Simulation summary

Q: What does r²SCAN give for a zinc substitutional in C in Fd-3m (neutral charge state, spin magnetic moment 2 μB) (remark: rough, as its spin state depends on the k-points)?
A: The Zn displacement from the ideal lattice site is 0.05 Å.